Si(100)-2×1 fully terminated by H–Si–Si–H dimers, reaction Si-H* + W(NtBu)2(NMe2)2 → Si-NMe2* + WH(NtBu)2(NMe2) (ligand's swap with surface hydrogen), 1.18 nm² cell / transition-state theory on r2SCAN+rVV10 (remark: not checked against measurements) / log10 k for the surface reaction of the adsorbed reactant (k in s⁻¹, 100 °C) -1.1 / log10 k for the surface reaction of the adsorbed reactant (k in s⁻¹, 200 °C) 1.6 / log10 k for the surface reaction of the adsorbed reactant (k in s⁻¹, 300 °C) 3.5 / log10 k for the surface reaction of the adsorbed reactant (k in s⁻¹, 400 °C) 4.7
bare AlN(10-10), reaction PH3(g) → PH2* + H* (dissociative adsorption; PH2 goes to the Al atom and H to the N atom) at two top atoms that face each other across a trough (bare Al and bare N), 1.23 nm² cell / transition-state theory on rev-vdW-DF2//r2SCAN+rVV10 (remark: r2SCAN+rVV10 missed its lab check on barriers) / log10 k for the surface reaction of the adsorbed reactant (k in s⁻¹, 1100 °C) 12.4 / log10 k for the surface reaction of the adsorbed reactant (k in s⁻¹, 1350 °C) 12.5 / log10 k for the surface reaction of the adsorbed reactant (k in s⁻¹, 1600 °C) 12.7
α-cristobalite SiO2(101) with 4.9 single silanols per nm², reaction Ga-O-H* + SiH3(NiPr2) → Ga-O-SiH3* + HNiPr2 (next cycle's ligand exchange; following O-H* + GaMe3 → O-GaMe2* + CH4 and then O-GaMe2* + H2O → O-GaMe(OH)* + CH4 and then O-GaMe(OH)* + H2O → O-Ga(OH)2* + CH4; the grafted Ga is bonded to one O and one OH of the surface), 1.63 nm² cell / transition-state theory on HSE06-D3(BJ)//r2SCAN+rVV10 with a ωB97M-V cluster correction (remark: r2SCAN+rVV10 missed its lab check on barriers; a barrierless path may exist; the reference surface relaxed to a lower form; the starting fragment isn't quite the equation's) / decimal log of the rate constant in s⁻¹ for passing the barrier from an intermediate at 100 °C 0.8 / decimal log of the rate constant in s⁻¹ for passing the barrier from an intermediate at 200 °C 3.1 / decimal log of the rate constant in s⁻¹ for passing the barrier from an intermediate at 300 °C 4.7 / decimal log of the rate constant in s⁻¹ for passing the barrier from an intermediate at 400 °C 5.7
bixbyite-structure In2O3(111) fluorinated to 3.4 F per nm², ligand transfer F* + SiBr4 → Br* + SiFBr3, which hands Br to a top In atom (originally bonded to 3 O and 3 F), 1.78 nm² cell / transition-state theory on rev-vdW-DF2//r2SCAN+rVV10 (remark: r2SCAN+rVV10 missed its lab check on barriers; a higher saddle may lie on the way; a lower path may exist; the barrier may be largely the molecule's release from another site; the reagent may bind far more strongly at the surface's O) / log10 k (k in s⁻¹) at 150 °C, starting from the adsorbed state 0.7 / log10 k (k in s⁻¹) at 250 °C, starting from the adsorbed state 3.1 / log10 k (k in s⁻¹) at 350 °C, starting from the adsorbed state 4.7
clean InAs(001)(2×4)-β2, reaction Ga(C2H5)3(g) → Ga(C2H5)2* + C2H5* (dissociative adsorption) at the two atoms of one dimer (bare As and bare As), the dimer is a top one, 2.96 nm² cell / transition-state theory on HSE06-D3(BJ)//r2SCAN+rVV10 (remark: r2SCAN+rVV10 missed its lab check on barriers) / log10 k (s⁻¹) for barrier crossing from the adsorbed state, 400 °C 3.7 / log10 k (s⁻¹) for barrier crossing from the adsorbed state, 550 °C 5.4 / log10 k (s⁻¹) for barrier crossing from the adsorbed state, 700 °C 6.5
4H-SiC(000-1), with one H on each top C atom, etch step (*Si)CH3 + *Si-H → *Si-*Si + CH4(g) (CH4 leaving, with a neighbour's H; once the site has reacted with 2 H2), 0.98 nm² cell / transition-state theory on r2SCAN+rVV10 (remark: this method missed its lab check on barriers; on the hexagonally stacked one of this polytype's two terraces) / barrier-crossing rate constant at 25 °C, expressed as log10(k/s⁻¹) -8.2 / barrier-crossing rate constant at 250 °C, expressed as log10(k/s⁻¹) 1.4 / barrier-crossing rate constant at 600 °C, expressed as log10(k/s⁻¹) 6.5
Al0.5Ga0.5N(0001) surface, elsewhere covered by H, reaction NH3(g) + CH3* → NH2* + CH4(g) (exchange with a surface group; the molecule's H atom bonds to the surface group's C atom, and the rest of the molecule stays on the surface) at a surface Ga atom, H on three top atoms in four, a neighbouring Ga bears H, 1.02 nm² cell / transition-state theory on HSE06-D3(BJ)//r2SCAN+rVV10 (remark: not checked against measurements; one random arrangement of the alloy) / log10 k for the surface reaction of the adsorbed reactant (k in s⁻¹, 700 °C) 5.6 / log10 k for the surface reaction of the adsorbed reactant (k in s⁻¹, 900 °C) 6.9 / log10 k for the surface reaction of the adsorbed reactant (k in s⁻¹, 1100 °C) 7.9
Si0.5Ge0.5(100)-(2×1), with one H on each dimer atom, etch step (*Ge)(*Si)(*SiH)GeF + HF(g) + H2O(g) → (*Ge)(*SiH)GeF2 + *SiH + H2O(g) (HF breaking the Ge-Si back bond, with H2O as the proton's relay), at the Ge that starts bonded to F at 1.77, Si at 2.40, Si at 2.47 and Ge at 2.44 Å, whose 2.40 Å bond breaks, 1.22 nm² cell / transition-state theory on r2SCAN+rVV10 (remark: this method missed its lab check on barriers; one random arrangement of the alloy) / log₁₀ of the surface reaction rate constant k (s⁻¹) from the adsorbed state at 25 °C -15.8 / log₁₀ of the surface reaction rate constant k (s⁻¹) from the adsorbed state at 250 °C -4.2 / log₁₀ of the surface reaction rate constant k (s⁻¹) from the adsorbed state at 600 °C 2.0